## Si, nearest-neighbor C_Si–F_i pair, charge +1, C1 but nearly Cs symmetry, atom: the defect's C, with 4 Si as neighbours
r2SCAN results
highest single-atom vibrational wavenumber with all other atoms frozen: 621 cm-1
Einstein wavenumber along the intermediate principal axis (all other atoms fixed): 565 cm-1
ν̃_E (softest axis, all other atoms fixed): 525 cm-1

## 4H-SiC, nearest-neighbor N_C–O_C pair, 4H polytype, charge +1, C1 symmetry, atom: the defect's N, with 3 Si as neighbours
RPBE at r²SCAN's lattice results
highest single-atom vibrational wavenumber with all other atoms frozen: 682 cm-1

## alpha-quartz SiO2 (#154), nearest-neighbor C_O–Cu_i pair, charge -1, C1 symmetry, atom: the defect's C, with 3 Si as neighbours
PBEsol at r²SCAN's lattice results
highest single-atom vibrational wavenumber with all other atoms frozen: 1030 cm-1

## β-Si3N4, N_i defect, charge +2, Cs symmetry, atom: the defect's N, with 1 N and 1 Si as neighbours
r2SCAN results
highest single-atom vibrational wavenumber with all other atoms frozen: 1494 cm-1
Einstein wavenumber along the intermediate principal axis (all other atoms fixed): 337 cm-1
ν̃_E (softest axis, all other atoms fixed): 328 cm-1